Computed values

Calculations on polar orthorhombic (Pca21) Hf0.5Zr0.5O2 with Y on 6.25% of the cation sites and F on 3.12% of the anion sites (stress-free, one quasi-random Hf15Zr15Y2O62F2 cell, uniform polarization reversal with the polar and spacer layers swapping roles) with r2SCAN+rVV10 yield an average anion displacement relative to the cations of 0.561 Å and a path-averaged Z* per anion of -1.92 e. With r2SCAN+rVV10, we obtain for HfO₂ (polar orthorhombic Pca2₁) doped with Ba on 3.12% of the cation sublattice and charge-balanced by vacancies on 1.56% of O sites (uniform cation-plane-crossing switching path through Pbcm (oxygen crosses), (111) film, ε_biax = -2%, one quasirandom Hf₃₁BaO₆₃ cell) an average anion displacement relative to the cations of 0.629 Å and a path-averaged Z* per anion of -2.05 e. Calculations on Hf₀.₅Zr₀.₅O₂ (polar orthorhombic Pca2₁) doped with La on 6.25% of the cation sublattice and charge-balanced by vacancies on 1.56% of O sites (uniform cation-plane-crossing switching path through Pbcm (oxygen crosses), (111) film, ε_biax = -2%, one quasirandom Hf₁₅Zr₁₅La₂O₆₃ cell) with r2SCAN+rVV10 yield an average anion displacement relative to the cations of 0.658 Å and a path-averaged Z* per anion of -2.04 e. Calculations on HfO₂ (polar orthorhombic Pca2₁) doped with Mg on 3.12% of the cation sublattice and charge-balanced by vacancies on 1.56% of O sites (film orientation (111), biaxial strain 0%, one Hf₃₁MgO₆₃ SQS, switching path: uniform, polar ↔ spacer layer swap) with r2SCAN+rVV10 yield an average anion displacement relative to the cations of 0.550 Å and a path-averaged Z* per anion of -1.95 e.